Computed values

compound & case & theory & remark & Si 2p core-level shift relative to the mean binding energy inside defect-free Si [eV] \\
\hline
atomistic model 4 of SiO$_{2}$ on the (001) surface of silicon & Si atom (bonded to 4 O at 1.59 to 1.81 Å; 2.5 Å from the defect's centre; 3.0 Å into the amorphous SiO2 from the interface) at a Si dangling bond (backed by three O) (charge +1; 3.4 Å into the amorphous SiO2 from the interface) in a stack & HSE06 ΔSCF & atoms' shifts narrowly missed their lab check; one small model of the interface; the frozen core made Si's shifts 12% too large in test molecules; includes this model's interface dipole & 5.59 \\